When the gas-phase reaction Ti(NMe2)3(OiPr) → Ti(NMe2)3 + OiPr is calculated with a collision-limit estimate on ωB97M-V//PBE0-D3(BJ) (remark: not checked against measurements; unsure, as CCSD(T) disagrees), the log10(k∞,max/s⁻¹) at 200 °C is -28.3, the log10(k∞,max/s⁻¹) at 300 °C is -19.9 and the log10(k∞,max/s⁻¹) at 400 °C is -14.0.